DFT results

Rh substituting for Al in sapphire (alumina) (charge +2, spin 1, about C1 symmetry, nucleus: O with 1 Rh at 1.84 Å and 3 Al at 1.93 to 2.11 Å, 1.84 Å from the atom with the most spin) was studied in HSE06, where its isotropic ¹⁷O hyperfine coupling a equals -13.0 MHz, its axial ¹⁷O hyperfine coupling b (A∥ = a + 2b) equals -13.6 MHz, its quadrupole coupling eQVzz/h of ¹⁷O equals -3.34 MHz, its field-gradient asymmetry η equals 0.25, its net spin on the atom (in its Voronoi cell) equals 0.305 electrons and its net s spin on the atom (in its PAW sphere) equals 0.005 electrons.